Calculated properties

When beta-quartz SiO2 is calculated with GW (G0W0 from r2SCAN), the theoretical electronic band gap is 9.49 eV. As measured, SiO2 (quartz, P3121) has a band gap of 9.0 eV (approximate).
When LaRhGa2 [P2_1/m] is calculated with DFT (r2SCAN), the plasma frequency ω_p is 3.89 eV, the rms band velocity at the Fermi level is 4.88 ×10⁵ m/s, the product of resistivity and mean free path is 16.7 ×10⁻¹⁶ Ω m², the minimum unscreened plasma frequency is 3.74 eV, the maximum plasma energy ħω_p is 4.10 eV and the ρλ along the most favorable axis is 15.0 ×10⁻¹⁶ Ω m².
We ran r2SCAN+rVV10 on KMnBi [P4/nmm] and found that its Pugh's ratio B/G is 1.66, its speed of sound (longitudinal) is 2.89 km/s, its sound velocity v_T (shear mode) is 1.67 km/s, its average sound speed v_avg is 1.85 km/s, its Debye temperature T_D is 176 K and its minimum lattice thermal conductivity is 0.35 W/m-K.
We ran DFT (r2SCAN) on SrCuGe3 [I4mm] and found that its enthalpy of formation is -0.34 eV atom⁻¹.
We ran DFT (r2SCAN) on PbGaO(BO3) [Pnma] and found that its V_zz(Pb) is -24.7 ×10²¹ V/m², its EFG asymmetry parameter η at the Pb site is 0.89, its V_zz(Ga) is -9.64 ×10²¹ V/m², its EFG asymmetry parameter η at the Ga site is 0.52, its absolute value of eQV_zz/h at the gallium nucleus is 39.9 MHz and its highest ν_NQR(Ga) is 20.8 MHz.
We ran DFT (r2SCAN) on Ba3Pd4Zn2In2 [P-3m1] and found that its mean Ba Bader volume is 28.0 Å^3, its mean Pd Bader volume is 29.3 Å^3, its mean Zn Bader volume is 22.0 Å^3 and its mean In Bader volume is 24.6 Å^3.
When CaNiAl6 [P4/mmm] is calculated with DFT (r2SCAN), the plasma frequency ω_p is 5.22 eV, the rms band velocity at the Fermi level is 7.65 ×10⁵ m/s, the product of resistivity and mean free path is 15.0 ×10⁻¹⁶ Ω m², the minimum unscreened plasma frequency is 4.60 eV, the maximum plasma energy ħω_p is 5.51 eV and the ρλ along the most favorable axis is 14.0 ×10⁻¹⁶ Ω m².
When NbV2Ir3 [P4/mmm] is calculated with DFT (r2SCAN), the average QTAIM charge of Nb is 1.15 e, the average QTAIM charge of V is 1.25 e and the average QTAIM charge of Ir is -1.22 e.
When C10H20CuN2O4 [P1] is calculated with hybrid DFT (HSE06), the size of the largest magnetic moment inside any copper atomic sphere is 0.72 μ_B.
When Mg6ZnAl2 [P-62m] is calculated with DFT (r2SCAN), the Zn 3d electron count per atom (filled states) is 10, the occupied Zn 3d band center relative to the Fermi level is -7.62 eV, the Al 3p electron count per atom (filled states) is 3.4 and the occupied Al 3p band center relative to the Fermi level is -2.66 eV.
We ran r2SCAN+rVV10 on C6H8F5NS [P-1] and found that its VB1–VB2 splitting is 0.41 eV.
When BiInCl4 [C2/c] is calculated with r2SCAN+rVV10, the electron m* at 2° relative to the a axis is 0.73 m0, the electron effective mass along b is 0.76 m0 and the effective mass of electrons at an angle of 2° to the normal of the ab plane is 3.5 m0.